First-principles data

ωB97M-V//ωB97X-D3(BJ) run on fragmentation of a free CdF molecule into atomic cadmium and the F⁻ anion upon electron capture (remark: not checked against measurements) finished: thermodynamic energy threshold E_thr at 0 K = -0.74 eV
B2GP-PLYP-D3(BJ)//ωB97X-D3(BJ) run on reaction SnOCl(g) + e⁻ → SnCl⁺(g) + O(g) + 2e⁻ (remark: not checked against measurements) finished: thermodynamic energy threshold E_thr at 0 K = 10.42 eV
r2SCAN-D4//ωB97X-D3(BJ) run on gas-phase ion-pair dissociation e⁻ + BCl2(OSiH3) → BCl(OSiH3)⁺ + Cl⁻ + e⁻ (remark: not checked against measurements) finished: thermodynamic energy threshold E_thr at 0 K = 8.00 eV
B2GP-PLYP-D3(BJ)//ωB97X-D3(BJ) run on gas-phase ion-pair formation e⁻ + HfCl2(OtBu) → HfCl(OtBu)⁺ + Cl⁻ + e⁻ (remark: not checked against measurements) finished: thermodynamic energy threshold E_thr at 0 K = 8.20 eV
r2SCAN-D4//ωB97X-D3(BJ) run on gas-phase ion-pair formation e⁻ + BMe(NH2) → B(NH2)⁺ + CH3⁻ + e⁻ (remark: not checked against measurements) finished: thermodynamic energy threshold E_thr at 0 K = 11.90 eV
PBE0-D3(BJ)//ωB97X-D3(BJ) run on gas-phase ion-pair formation e⁻ + Zr(OMe)4(NH3) → Zr(OMe)3(NH3)⁺ + OCH3⁻ + e⁻ (remark: not checked against measurements) finished: thermodynamic energy threshold E_thr at 0 K = 7.53 eV
ωB97M-V//ωB97X-D3(BJ) run on gas-phase dissociative ionization e⁻ + GeH(NMe2) → Ge(NMe2) + H⁺ + 2 e⁻ (remark: not checked against measurements) finished: thermodynamic energy threshold E_thr at 0 K = 16.39 eV
B2GP-PLYP-D3(BJ)//ωB97X-D3(BJ) run on appearance of Br⁺ from gaseous SbBr3 under electron impact (co-products: SbBr2 + 2 e⁻) (remark: not checked against measurements) finished: thermodynamic energy threshold E_thr at 0 K = 14.41 eV
ωB97M-V//ωB97X-D3(BJ) run on gas-phase ion-pair formation e⁻ + SiHMe2 → SiHMe⁺ + CH3⁻ + e⁻ (remark: not checked against measurements) finished: thermodynamic energy threshold E_thr at 0 K = 10.88 eV
B2GP-PLYP-D3(BJ)//ωB97X-D3(BJ) run on the gas-phase dissociative ionization e⁻ + YMe3 → YMe2⁺ + CH3 + 2 e⁻ (remark: not checked against measurements) finished: thermodynamic energy threshold E_thr at 0 K = 8.46 eV
ωB97M-V//ωB97X-D3(BJ) run on gas-phase dissociative ionization e⁻ + Ga(OEt) → Ga + OEt⁺ (rearranged) + 2 e⁻ (remark: not checked against measurements) finished: thermodynamic energy threshold E_thr at 0 K = 10.26 eV
r2SCAN-D4//ωB97X-D3(BJ) run on gas-phase ion-pair formation e⁻ + disilazane → SiH3NHSiH2⁺ + H⁻ + e⁻ (remark: not checked against measurements) finished: thermodynamic energy threshold E_thr at 0 K = 9.76 eV
PBE0-D3(BJ)//ωB97X-D3(BJ) run on gas-phase dissociative electron attachment e⁻ + RhCp(chd) → Rh(chd)⁻ + Cp, chd: 1,3-cyclohexadiene (remark: not checked against measurements) finished: thermodynamic energy threshold E_thr at 0 K = 4.00 eV
r2SCAN-D4//ωB97X-D3(BJ) run on reaction BBr3(g) + e⁻ → BBr2⁻(g) + Br(g) (remark: not checked against measurements) finished: thermodynamic energy threshold E_thr at 0 K = 2.74 eV
B2GP-PLYP-D3(BJ)//ωB97X-D3(BJ) run on reaction PH2(NCO)(g) + e⁻ → PH(NCO)⁻(g) + H(g) (remark: not checked against measurements) finished: thermodynamic energy threshold E_thr at 0 K = 1.65 eV
r2SCAN-D4//ωB97X-D3(BJ) run on gas-phase dissociative ionization e⁻ + Ir(MeCp)(cod) → Ir(MeCp) + cod⁺ + 2 e⁻, cod: 1,5-cyclooctadiene (remark: not checked against measurements) finished: thermodynamic energy threshold E_thr at 0 K = 13.53 eV